Computed values

We ran HSE06 ΔSCF on r2SCAN geometries on a pair made of an interstitial H atom and a Li dopant on a Be site in wurtzite beryllia [P6₃mc, hexagonal] (charge 0, atom: Be with 4 O at 1.62 to 1.72 Å and 1 Li at 2.16 Å, 2.2 Å from the defect) (remark: such values missed their lab check, which had only other elements) and found that its change in beryllium 1s binding energy from its perfect-crystal value is -0.11 eV.
When a pair made of a Be dopant on a Si site and a B dopant on a C site in 4H-silicon carbide (4H polytype, charge -1, on the C site with 4 Si at 1.89 Å and the Si site with 4 C at 1.89 to 1.90 Å, atom: Be with 3 C at 1.80 Å, part of the defect) is calculated with r2SCAN ΔSCF (remark: such values missed their lab check, which had only other elements), the Be 1s binding energy minus that of beryllium substituting for silicon in charge state -2 is 1.06 eV.